crystal & space group & system & method & remark & tunnelling resistance at zero bias [log₁₀ of Ω cm²] \\
\hline
corundum-type gallium(III) oxide & - & - & Kwant, on bands from HSE06 with spin-orbit coupling & or more, for an indirect gap, without phonons & 5 \\
MgZnS2 & P-4m2 & donors: 5, acceptors: 5, bias: 0.3, share: 32 & Kwant, on bands from HSE06's form (at 32% exact exchange) with spin-orbit coupling & or more & 5 \\
tetragonal silicon disulfide & I-42d & - & Kwant, on bands from HSE06 with spin-orbit coupling & or more, for an indirect gap, without phonons & 5 \\
AlSiP & P3m1 & donors: 5, acceptors: 5, bias: 0.3 & Kwant, on bands from HSE06 with spin-orbit coupling & or more, for an indirect gap, without phonons & 5 \\
Sr2SbH & P4/mmm & donors: 5, acceptors: 5, bias: 0.3, permittivity: 16.5 & Kwant, on bands from HSE06 with spin-orbit coupling & or more, for an indirect gap, without phonons, with a chosen permittivity of 16.5 & 5 \\
actinium nitride & P6_3mc & donors: 5, acceptors: 5, bias: 0.97 & Kwant, on bands from HSE06 with spin-orbit coupling & or more, for an indirect gap, without phonons & 5 \\